First-principles data

[PBEsol] antipolar Pbca polymorph of ZrO2 co-substituted with gadolinium (12.5% of metal sites) and titanium (6.25% of metal sites) and compensated by oxygen vacancies (3.12% of oxygen sites), stress-free, one quasi-random Zr26Gd4Ti2O62 cell (remark: not checked against measurements; the polar phase is strongly distorted): energy referenced to the polar Pca21 structure = 3.2 meV per formula unit